Computed values

According to r²SCAN+U+rVV10 shifted to the HSE06 gap, CsTlFeBr4 in P2_1/m has a nb(589 nm) of 1.92, an index of refraction at 589 nm along a principal axis tilted 39° from a of 1.94 and a 589 nm refractive index for polarization 17° off the c-axis of 1.97.

At the r²SCAN shifted to the HSE06 gap level, Eu2H3Cl in P-3m1 shows an ordinary refractive index at 589 nm of 2.77 and a refractive index at 589 nm for light polarized along c of 2.62.

At the r²SCAN shifted to the HSE06 gap level, α-copper niobate shows a 589 nm refractive index for polarization 18° off the c-axis of 2.14, a nb(589 nm) of 2.25 and an index of refraction at 589 nm along a principal axis tilted 20° from a of 2.30.

At the r²SCAN shifted to the HSE06 gap level, KCeNbO5 in C2/c shows a principal refractive index at 589 nm (axis close to the bc-plane normal) of 1.84, a nb(589 nm) of 1.89 and a 589 nm refractive index for polarization 5° off the c-axis of 2.01.

According to r²SCAN+U+rVV10 shifted to the HSE06 gap, MnPa6Cl15 in Fmm2 has an a-axis refractive index at 589 nm of 2.28, a nb(589 nm) of 2.20 and a refractive index at 589 nm for light polarized along c of 2.20.

According to r²SCAN+rVV10 shifted to the HSE06 gap, AmS2I2 in P-1 has an index of refraction at 589 nm along a principal axis tilted 26° from a of 1.41, a refractive index at 589 nm in a direction 58° from the b axis of 1.63 and a 589 nm refractive index for polarization 38° off the c-axis of 2.18.

According to r²SCAN shifted to the HSE06 gap, Na4(BrO3)(ClO3)3 in R3 has an ordinary refractive index at 589 nm of 1.66 and a refractive index at 589 nm for light polarized along c of 1.64.

At the r²SCAN shifted to the HSE06 gap level, BaMgAsF in P4/nmm shows an ordinary refractive index at 589 nm of 2.67 and a refractive index at 589 nm for light polarized along c of 2.55.

At the r²SCAN+rVV10 shifted to the HSE06 gap level, PbSmInBr6 in P-31c shows an ordinary refractive index at 589 nm of 2.17 and a refractive index at 589 nm for light polarized along c of 2.12.

At the r²SCAN+U shifted to the HSE06 gap level, Cs2MnO4 (cesium manganate) in Pnma shows an a-axis refractive index at 589 nm of 1.97, a nb(589 nm) of 2.04 and a refractive index at 589 nm for light polarized along c of 1.94.

According to r²SCAN+rVV10 shifted to the HSE06 gap, C2H10Ga2Ge4N2O12 in P-1 has a refractive index at 589 nm in a direction 28° from the b axis of 1.68, a 589 nm refractive index for polarization 46° off the c-axis of 1.68 and an index of refraction at 589 nm along a principal axis tilted 41° from a of 1.70.

According to r²SCAN+rVV10 shifted to the HSE06 gap, C12H21NO in P-1 has a 589 nm refractive index for polarization 39° off the c-axis of 1.57, a 589 nm refractive index for polarization 52° off the c-axis of 1.57 and a refractive index at 589 nm in a direction 44° from the b axis of 1.65.

At the r²SCAN+rVV10 shifted to the HSE06 gap level, C24H22N4O6 in P-1 shows a refractive index at 589 nm in a direction 48° from the b axis of 1.63, a principal refractive index at 589 nm (axis close to the bc-plane normal) of 1.86 and a 589 nm refractive index for polarization 25° off the c-axis of 2.51.

At the r²SCAN+rVV10 shifted to the HSE06 gap level, CsCdCmSe3 in Cmcm shows an a-axis refractive index at 589 nm of 2.55, a nb(589 nm) of 2.39 and a refractive index at 589 nm for light polarized along c of 2.56.

At the r²SCAN+rVV10 shifted to the HSE06 gap level, Na2HgOCl2 in Cmcm shows an a-axis refractive index at 589 nm of 1.64, a nb(589 nm) of 1.73 and a refractive index at 589 nm for light polarized along c of 1.77.

According to r²SCAN shifted to the HSE06 gap + spin-orbit coupling, Ba2LaPaO6 in P2_1/c has a principal refractive index at 589 nm (axis nearly normal to the ab plane) of 1.95, a nb(589 nm) of 1.96 and an index of refraction at 589 nm along a principal axis tilted 3° from a of 1.97.